DFT results

With one-shot HSE06 on r2SCAN+rVV10 orbitals and geometries, we obtain for a free-standing (100) slab of polar orthorhombic (Pca21) HfO₂ with 8 cation layers (polarization along c, fluorine substituted for oxygen 2:1 on both surfaces, 2 O replaced per surface per 25 Å² cell) (remark: not checked against measurements; the k-mesh can miss a band edge) an ionisation potential averaged over the two faces of 10.29 eV, an electron affinity referenced to the mean vacuum level of the two surfaces of 3.99 eV and a theoretical bandgap (counting any surface states) of 6.30 eV. With hybrid DFT (HSE06), we obtain for amorphous In₂O₃ after uptake of one water molecule (molecular, or dissociative to give two OH) (at a site beside a void where it rests at charge 0 as two hydroxyls, with O bonded to In at 2.14 Å, In at 2.20 Å, and O bonded to In at 2.15 Å, In at 2.22 Å, In at 2.23 Å) (remark: a learned potential made the glass; not checked against measurements, and a related check on crystals missed; one site in one model) an energy difference ΔE (two hydroxyls minus intact molecule) of -0.71 eV. With r2SCAN+rVV10, we obtain for a shorted BaTiO₃ FeCAP (P4mm phase, (001) orientation) with SrO-terminated SrRuO₃(001) on both sides (25 cation-containing layers, TiO₂ facing the electrodes, cubic SrRuO₃ perovskite strained into registry with the film, atomically abrupt, monodomain) (remark: not checked against measurements; a band edge is near the Fermi level in r2SCAN+rVV10, so carriers may spill into the film) an electric field across the film thickness (negative when opposing the polarisation) of -1.9 MV/cm. With r2SCAN+rVV10, we obtain for hexafluoroacetylacetone (enol) adsorbed on bare α-MoO3(010) (coverage 0.77 per nm², intact) (remark: not checked against measurements) an adsorption energy (negative if bound) of -0.47 eV. In the lab, the (111) surface of TiC (Fm-3m) shows a work function of 4.7 eV ((111) face). With DFT (r2SCAN), we obtain for a (111) slab of TiC (titanium(IV) carbide) (space group No. 225) (stepped cleavage, slab 17.5 Å thick, in-plane lattice vectors of 6.12 and 6.12 Å at 60° to each other) (remark: r2SCAN probably overstates the clean faces' magnetism) a work function of 4.95 eV. With ωB97M-V/SMD//B3LYP-D4 with no outer waters, we obtain for the aqueous conversion of [WO2(C3H3O4)2(H2O)] (distorted octahedral, singlet, ligand bound by 3 carboxyl O, protonated at carboxyl O ×2) to [WO(C3H2O4)(C3H3O4)(OH)] (octahedral, singlet, ligand bound by 4 carboxyl O, protonated at carboxyl O) (balanced by liquid water; ligand, in any protonation state: malonate) (remark: not checked against measurements) a standard Gibbs energy change at 25 °C of -0.3 kJ/mol. With r2SCAN+rVV10//PBE0-D3(BJ), we obtain for the gas-phase reaction AlH2(iPr-amd) → AlH2 + iPr-amd (iPr-amd: N,N'-diisopropylacetamidinate) (remark: not checked against measurements) a molar enthalpy of reaction at 298 K of 487.9 kJ/mol. Calculations on the F-loss channel forming SiF₂Br⁻ in DEA to gaseous SiF₃Br with CCSD(T)//ωB97X-D3(BJ) (remark: not checked against measurements) yield a thermochemical threshold Eth(0 K) of 4.14 eV. Calculations on MoCl5 adsorbed on a full inhibitor layer of trimethylamine (bound by NMe3 → C3H8N* + ½ H2; 3.3 per nm²) on clean (110) surface of molybdenum (simulation cell cross-section 1.54 nm²) with rev-vdW-DF2//r2SCAN+rVV10 (remark: not checked against measurements; the inhibitors move aside, over an unknown barrier) yield a molecular adsorption energy, E(surface + molecule) − E(surface) − E(molecule) of -3.99 eV. With LAK on r2SCAN geometries, we obtain for an In atom (bonded to 5 O; 3.58 Å from the defect) at an O vacancy holding one H (charge -1; as H on metal; the missing O was bonded to 1 In and 2 Ga; nearest metals Ga at 1.9 Å, In at 2.5 Å, Ga at 2.7 Å, In at 3.0 Å and In at 3.6 Å) in a-In–Ga–Zn–O with cation ratio In:Ga:Zn = 1:2:1 (remark: such values missed their lab check, which had only other elements; a learned potential made the glass; metals trap two of the electrons, and in HSE06 such forms are almost never as stable as charge +1; includes a lasting rearrangement of the glass) a QCC C_Q for In-115 of -269 MHz. Calculations on Hf2Al3 (space group Fdd2) (r2SCAN structure, axes c < a < b) with LAK yield a specific Sharvin conductance, (111) plane of 0.451 ×10¹⁵ S/m². Calculations on the gas-phase dissociation Ta(NtBu)(NEtMe)3⁻ → Ta(NEtMe)3⁻ + NtBu with ωB97M-V//ωB97X-D3(BJ) (remark: not checked against measurements; the double hybrid and the other functionals disagree; the ion is at best metastable) yield a 0 K dissociation energy of 5.99 eV. Calculations on wurtzite Zn0.67Mg0.33O with Y on 4.17% of the cation sites and compensating vacancies on 2.08% of the cation sites (stress-free, one quasi-random Zn29Mg16Y2O48 cell, uniform polarization reversal through the layered hexagonal structure) with r2SCAN+rVV10 yield a volume per cation site at the transition state of 22.97 Å3, a c/a (TS) of 1.336 and a theoretical bandgap (at the transition state) of 2.09 eV. Calculations on an O atom (neighbours Ga at 1.95 Å (which has 4 O), Zn at 2.04 Å (4 O), Zn at 2.07 Å (5 O), In at 2.10 Å (5 O)) in amorphous InGaZnO₄ (a-InGaZnO₄) (pristine structure from quench run 1, 1 eV line broadening, absolute energy scale set by the measured peak of ZnO) with LAK with a full core hole on r2SCAN geometries (remark: such values missed their lab check; a learned potential made the glass) yield a X-ray absorption onset E_onset at the O K edge (0.25 Mb criterion) of 531.94 eV, a normalized first moment of the O K-edge XAS spectrum over 528–548 eV of 538.51 eV, a photon energy of the 1st of 3 absorption maxima at the oxygen K edge of 535.0 eV, an O K-edge absorption peak energy (2nd of 3 peaks) of 538.7 eV and an energy position of peak 3 of 3 in the O K-edge absorption spectrum of 540.0 eV. With hybrid DFT (HSE06), we obtain for an O atom (bonded to 3 Al at 1.71 to 1.93 Å; 3.0 Å from the defect's centre; 2.9 Å into the amorphous Al2O3 from the interface at the N face (000-1) of GaN) at interstitial H (charge -1; 5.0 Å into the amorphous Al2O3 from the interface at the N face (000-1) of GaN) in a stack of (0001) GaN capped with Al₂O₃ (remark: one small model of the interface; the glass has partly ordered) a ground-state O partial charge from intrinsic atomic orbitals of -0.91 e. Calculations on MnP-type platinum monogermanide (structure optimized with r2SCAN, axes chosen so that c > a > b) with DFT (PBEsol) yield a specific Sharvin conductance, (001) plane of 0.385 ×10¹⁵ S/m², a specific Sharvin conductance, (100) plane of 0.373 ×10¹⁵ S/m², a specific Sharvin conductance, (010) plane of 0.436 ×10¹⁵ S/m², a specific Sharvin conductance, (110) plane of 0.433 ×10¹⁵ S/m², a specific Sharvin conductance, (101) plane of 0.395 ×10¹⁵ S/m² and a specific Sharvin conductance, (011) plane of 0.430 ×10¹⁵ S/m². With r2SCAN ΔSCF on HSE06 geometries, we obtain for an O atom (bonded to 1 Al at 1.80 Å, 1 Ga at 1.83 Å and 1 In at 2.14 Å; 2.6 Å from the defect's centre; 0.4 Å into the amorphous Al2O3 from the interface) at an O vacancy with added F (charge +1; 2.3 Å into the amorphous Al2O3 from the interface) in a stack of amorphous Al₂O₃ film on amorphous InGaZnO₄ (remark: atoms' shifts narrowly missed their lab check; one small model of the interface; the band offset between the layers probably has the wrong sign) an O 1s binding energy shift relative to the average inside the defect-free amorphous InGaZnO₄ of 0.78 eV. With scalar-relativistic LDA, we obtain for the isolated neutral Be–Ar diatomic system (lowest state found, referenced to the free atoms) (remark: not checked against measurements) an interaction energy at a separation of 0.3 Å of 804.3 eV, an interaction energy at a separation of 0.35 Å of 564.0 eV, an interaction energy at a separation of 0.4 Å of 405.6 eV, an interaction energy at a separation of 0.45 Å of 299.6 eV, an interaction energy at a separation of 0.5 Å of 227.7 eV and an interaction energy at a separation of 0.6 Å of 143.0 eV. Calculations on the step along [011] on the (100) surface of Rh (elemental rhodium) (space group No. 225) (non-reconstructed, one atomic layer in height) with LDA on rescaled PBEsol geometries (remark: not checked against measurements; fitted to a few narrow terraces) yield a step-step interaction coefficient A (energy per unit length A/w², terrace width w) of 174 meV Å. With scalar-relativistic CCSD(T), we obtain for the isolated neutral Mg–Rb diatomic system (lowest state found, referenced to the free atoms) (remark: not checked against measurements) an interaction energy at a separation of 2.2 Å of 3.323 eV, an interaction energy at a separation of 2.4 Å of 2.224 eV, an interaction energy at a separation of 2.6 Å of 1.447 eV, an interaction energy at a separation of 2.8 Å of 0.905 eV, an interaction energy at a separation of 3 Å of 0.534 eV and an interaction energy at a separation of 3.25 Å of 0.246 eV. With transition-state theory on HSE06-D3(BJ)//r2SCAN+rVV10, we obtain for the reaction O-H* + Ru(tmm)(CO)3 → O-Ru(CO)3(tmm·H)* (Ru(tmm)(CO)3 = tricarbonyl(trimethylenemethane)ruthenium) at a full inhibitor layer of aniline (bound by aniline + OH* → C6H6N* + H2O; 2.7 per nm²) on amorphous TiO₂ with 4.1 OH/nm² (1.46 nm² supercell, gas pressure 10 Pa) (remark: not checked against measurements; an unconfirmed saddle; one patch of a glass that a learned potential made; other bonds change too; with estimated vibrations) a log10 of the site-normalised net rate (s⁻¹) at 150 °C, parallel reactions not considered of -9.8, a log10 of the site-normalised net rate (s⁻¹) at 250 °C, parallel reactions not considered of -8.1 and a log10 of the site-normalised net rate (s⁻¹) at 350 °C, parallel reactions not considered of -7.0. With PBE0-D3(BJ)//ωB97X-D3(BJ), we obtain for the gas-phase DEA reaction InClBr₂ + e⁻ → InBr₂ + Cl⁻ (remark: not checked against measurements) a thermochemical threshold Eth(0 K) of 0.04 eV. With harmonic transition-state theory on r2SCAN+rVV10//rev-vdW-DF2, we obtain for the reaction Ir(acac)(CO)2* → Ir(CH3C(O)CC(CH3)O)(CO)2* + H* on Ir(111) precovered with 5.6 CO per nm² (1.61 nm² cell, acac: acetylacetonate) (remark: the same calculation in rev-vdW-DF2 missed its lab check on clean surfaces' barriers) a decadic logarithm of the forward rate coefficient in s⁻¹ at 200 °C of 3.2, a decadic logarithm of the forward rate coefficient in s⁻¹ at 300 °C of 4.8, a decadic logarithm of the forward rate coefficient in s⁻¹ at 400 °C of 5.9, a log10 of the backward rate constant in site⁻¹ s⁻¹ at 300 °C and unit coverages of -1.1 and a log10 of the probability of reaction per impinging gas molecule at 300 °C, provided the layer does not block it of 0.0. With HSE06-D3(BJ)//r2SCAN+rVV10, we obtain for the reaction SiCl2(g) + H* → SiHCl2* (insertion in a surface bond) at a surface Si atom on Si(110)-H surface (periodic surface cell, 1.25 nm²) (remark: not checked against measurements) an activation energy from the adsorbed state of 0.61 eV, a ΔE‡ measured from the infinitely separated reactants of -0.05 eV, a reverse reaction barrier of 2.00 eV and an overall barrier height, largest energy difference between any state and a later, higher one of 0.61 eV. Calculations on Ga on Si's site at the single Shockley stacking fault (3,1) on (0001) in SiC (carborundum) (space group No. 186) (4H polytype, Zhdanov notation read towards the Si face, charge state -1) with r2SCAN (VASP) yield a Bader charge on Ga at the site closest to the fault plane of 1.3 e, a d_min(Ga–C) at the site closest to the fault plane of 1.993 Å, an off-site shift Δr(Ga) at the site closest to the fault of 0.00 Å, a Q_Bader(Ga), far from the fault of 1.3 e, a shortest Ga–C bond length far from the fault of 1.995 Å and a Ga off-site displacement (far from the fault plane) of 0.00 Å. With r2SCAN+rVV10//rev-vdW-DF2, we obtain for splitting of chemisorbed COOH into adsorbed CO₂ and a hydrogen adatom on Si-terminated WSi₂(112) with the tetragonal structure (remark: not checked against measurements) a reaction energy with each species adsorbed separately of -0.89 eV. With ωB97M-V/SMD//B3LYP-D4, we obtain for the second transition state in the aqueous oxidation of the Si-Si bond of Si(SiH3)F2-SiH3 (a cluster model of silicon) by H2SO5 (3 further explicit waters, etchant at 1 mol/L, its parts already together, multistep oxidation; at this point: Si-O forms, Si-Si breaks, O-O breaks and H transfer) a Wiberg index of the scissile Si–Si bond to the leaving group of 0.76, a partial charge on the central Si from IAO population analysis of 1.23 e and a leaving-silicon IAO charge of 0.34 e. With CCSD(T)//PBE0-D3(BJ), we obtain for the gas-phase reaction TiMe4 + NH3 → TiMe3(NH2) + CH4 (remark: not checked against measurements; the barrier from the reactants' complex may be much higher) a ΔH^‡ at 298 K for one step, referenced to isolated reactants of 48.3 kJ/mol. Calculations on the sublimation 1/2 Nb2Br10(s) → NbBr5(g) (molecular crystal, space group P-1, 1 formula unit per primitive cell) with rev-vdW-DF2 (remark: this method missed its lab check on differences between like compounds; this functional's sublimation energies depend on the pseudopotentials) yield an E_sub (no ZPE or thermal corrections) of 104.8 kJ/mol and an enthalpy change on sublimation at 298 K of 100.0 kJ/mol. With DFT (r2SCAN), we obtain for a Ga atom (bonded to 5 O; to 4 O without the defect; 3.09 Å from the defect) at interstitial H (charge +1; as a hydroxyl; nearest metals Ga at 2.3 Å, Ga at 2.4 Å, Ga at 2.5 Å, Ga at 2.5 Å and Ga at 3.1 Å) in gallium zinc oxide (amorphous, 5 Ga per 1 Zn) (remark: such values missed their lab check; a learned potential made the glass) a ⁷¹Ga quadrupole coupling C_Q (eQV_zz/h) of 9.4 MHz and a η (EFG) of 0.66. With PBEsol on r2SCAN+rVV10 geometries, we obtain for a free-standing (110) film of 6 cation layers cut from tetragonal (P42/nmc) Hf0.5Zr0.5O2 (indexed on a 3.6 × 3.6 × 5.2 Å cell, Hf and Zr in alternate planes, with 3 H2O taken up on each face per 26 Å² cell) (remark: not checked against measurements) a relative energy (references: bulk monoclinic P21/c and free H₂O, 0 K) of -72.5 meV per cation and a bulk energy of the parent phase with respect to monoclinic P21/c bulk of 106.6 meV per cation. Calculations on the reaction SiH2* → SiH* + H* (decomposition of an adsorbed fragment; the group's H moves to a surface Ge atom that is bonded to its site) bridging neighbouring atoms of two dimers in one row (Ge and Ge) on otherwise clean Ge(001)-2×1 with its in-plane lattice constant strained by +1.5% (periodic surface cell, 2.64 nm²) with r2SCAN+rVV10 (remark: this method missed its lab check on barriers; a state with two lone dangling bonds may have a lower, spin-polarized form) yield a forward activation energy of 1.03 eV and a reverse reaction barrier of 0.72 eV.